Q: What does LDA give for a neutral S-on-Mo antisite defect (S<sub>Mo</sub>) in MoWS<sub>2</sub>Se<sub>2</sub> (space group P-6m2, no. 187) (vs. pure elements, 24 atoms/cell) (remark: doubtful: it includes the strain energy of another functional's geometry)?
A: The E<sub>f</sub> is 4.8 eV.

Q: What does PBEsol give for an Au dopant on a Zn site (Au<sub>Zn</sub>) in ZnIr<sub>2</sub>B<sub>2</sub> (space group I4/mmm, no. 139) (1-in-5 replacement)?
A: The computed electronic gap between occupied and empty levels is 0.000 eV.

Q: What does PBEsol give for the (1 1 0) surface of VGeSi (space group F222, no. 22) (8.2 Å thick film)?
A: The mean density of states in a window of roughly ±0.2 eV centred on E<sub>F</sub> is 0.829 states/eV per atom.

Task: estimate the PBEsol result for AlInO<sub>3</sub> (space group R-3c, no. 167).
Answer: stiffness matrix element C33 304.4 GPa, stiffness matrix element C44 93.04 GPa, Γ-point frequency of the computational cell's topmost phonon branch 702.8 cm^-1, ν<sub>H</sub> 0.328, longitudinal sound velocity v<sub>l</sub> (polycrystalline) 6.867 km s⁻¹ and aggregate shear-wave velocity V<sub>S</sub> 3.474 km s⁻¹

Task: estimate the MACE-MPA-0 (machine-learned potential) result for Zn<sub>2</sub>Ca<sub>3</sub>SrN<sub>4</sub> (space group Amm2, no. 38).
Answer: shear modulus (VRH average) 40.75 GPa, Hill-averaged Young's modulus 104.2 GPa, Γ-point frequency of the computational cell's topmost phonon branch 674.7 cm^-1, Ca<sub>2</sub>ZnN<sub>2</sub>–Sr<sub>2</sub>ZnN<sub>2</sub> mixing energy (I4/mmm endmembers as reference) 25.31 meV/atom, ν<sub>H</sub> 0.279 and longitudinal sound velocity v<sub>l</sub> (polycrystalline) 5.887 km s⁻¹

Task: estimate the r2SCAN result for the (11-20) surface of Cd<sub>2</sub>AsCl (space group P3m1, no. 156) (6.6 Å thick film) (remark: doubtful: it includes the strain energy of another functional's geometry).
Answer: surface energy per unit area 0.2 J/m^2

Task: estimate the PBE result for a neutral O monovacancy (V<sub>O</sub>) (4-fold site) in TiZr<sub>2</sub>HfO<sub>8</sub> (space group I-4, no. 82) (vs. pure elements, 24 atoms/cell).
Answer: E<sub>f</sub> 5.5 eV

Task: estimate the LDA result for a neutral N vacancy (next to 1 Al) in YGaAl2N4 (space group P3m1) (32-atom cell).
Answer: M<sub>tot</sub> per cell 1 μB and maximum spin magnetic moment on a single atom 0.093 μB

Task: estimate the SevenNet-0 (machine-learned potential) result for the (110) surface of LaAg2 (space group Imma) (8.0 Å film).
Answer: surface energy per unit area 0.8 J/m^2

Q: What does PBE+D3(BJ) give for the (11-20) surface of Si<sub>2</sub>CGe (space group P3m1, no. 156) (6.9 Å thick film) (remark: doubtful: the gap is so narrow that the bands may be crossed or inverted)?
A: The computed direct band gap is 0.449 eV.

Task: estimate the HSE06@PBE result for indium(I) chloride (space group Cmcm, no. 63).
Answer: computed band gap E<sub>g</sub> 1.7 eV

Q: What does SCAN give for a neutral Pt self-interstitial (Pt<sub>i</sub>) in orthorhombic platinum silicide (supercell of 32 atoms)?
A: The mean density of states in a window of roughly ±0.4 eV centred on E<sub>F</sub> is 0.227 states/eV per atom.